1. rhombohedral Li2AgInCl6 (#146), neutral native In interstitial, 30-atom supercell, referenced to the pure elements: GGA-PBEsol E_form 1.43 eV
2. hexagonal TiB2, Sn at the Ti position, 1 out of 8: r2SCAN+SOC substitution energy 7.94 eV
3. Ca4AlSn3 (C2/c), Zr substituting for Ca, 1 in 16: HSE density of states N(E) averaged over approximately EF ± 0.4 eV 0.244 states/eV per atom
4. rhombohedral Y2BiTe(11-20) (#166), 8.7-Å-thick slab: GGA-PBEsol E_surf 0.91 J/m^2
5. tetragonal Ti2NbSn (#123): r²SCAN lattice parameter a 4.434 Å, c 3.631 Å
6. orthorhombic Y2FeNiGe4(010) (#38), 4.1-Å-thick slab: r²SCAN (remark: doubtful: the cells may differ in a second way, such as a distortion that only some of them made, so their differences needn't come from the stated change) work function 3.68 eV
7. monoclinic ordered Ta0.5Nb0.5NiAl2(010) (#8), 3.8-Å-thick slab: HSE theoretical VBM–CBM gap 0.00 eV
8. FeMoO4 (F-43m), S substituting for O, 1 in 16: GGA-PBEsol lattice parameter a 8.341 Å, average nearest-neighbor distance at the 2-coordinate dopant site 2.229 Å, change in cell volume per atom -3.360 %
9. cubic KBaTa2O6 (#225), neutral interstitial N, 30-atom supercell, referenced to the pure elements: GGA-PBEsol E_form 2.98 eV
10. tetragonal Hf5RhSb2(101) (#140), 7.3-Å-thick slab: GGA-PBEsol E_surf 1.72 J/m^2
11. tetragonal AgIn4 (#139), neutral interstitial C, 25-atom supercell: DFT-LDA (remark: doubtful) density of states N(E) averaged over approximately EF ± 0.4 eV 0.389 states/eV per atom
12. monoclinic ordered In0.875Ga0.125P0.75As0.25 (#6), neutral As-on-P antisite defect (site 1 of 6), 32-atom supercell: AM05 theoretical largest spacing between adjacent energy levels near the Fermi level 0.427 eV, theoretical ε(lowest unoccupied) − ε(highest occupied) 0.427 eV
13. Zr2Ag3 (I4/mmm), (110) surface, 9.5 Å film: DFT-LDA work function 4.36 eV
14. trigonal ordered Cd0.875Hg0.125S0.25Se0.75 (#156), neutral Cd vacancy (site 2 of 3), 32-atom supercell, referenced to the pure elements: HSE (remark: doubtful: it includes the strain energy of another functional's geometry) E_form 4.48 eV
15. CaYPt2 (Amm2), (010) surface, 9.6 Å film: r²SCAN E_surf 1.30 J/m^2
16. cubic TiMnFeAl(110) (#216), 4.1-Å-thick slab: GGA-PBEsol (remark: doubtful) mean nearest-neighbor separation 2.348 Å, geometric slab thickness excluding atomic radii 2.500 Å, minimum atomic pair distance r_min 2.293 Å
17. monoclinic In2GaP2As(010) (#8), 10.2-Å-thick slab: HSE theoretical VBM–CBM gap 1.60 eV
18. InGa3Se3S, Zn substituting for Ga (next to 1 In, 1 S and 2 Se) in a sheet, 1 in 12: r2SCAN+rVV10 (remark: doubtful) ionization potential (IP) 5.91 eV
19. Sc6MoO12 (R-3), Sn substituting for Sc, 1 in 18: GGA-PBEsol substitution energy 5.65 eV
20. rhombohedral Ti4C3O(11-20) (#166), 6.1-Å-thick slab: MACE-MPA-0 (machine-learned potential) E_surf 3.15 J/m^2
21. orthorhombic Ca2H3F (#26): GGA-PBEsol ΔHf -1.43 eV atom⁻¹
22. orthorhombic Ca2Ir4ZnGe3 (#21), Sb at the Ge position (5-fold site), 1 out of 9: r²SCAN substitution energy 0.68 eV
23. monoclinic InBiS2(010) (#12), 9.3-Å-thick slab: EV93 (remark: doubtful: the gap is so narrow that the bands may be crossed or inverted) theoretical VBM–CBM gap 0.07 eV
24. CaPbTe2 (P4/mmm): MACE-MPA-0 (machine-learned potential) incompressibility 37 GPa